At the DFT-r2SCAN level, the Fe$_{\mathrm{In}}$ defect in zinc-blende InAs (F$\bar{4}$3m, no. 216) (charge state 0, 5 unpaired spins) shows an off-centre shift of iron relative to the lattice site of 0.00 Å.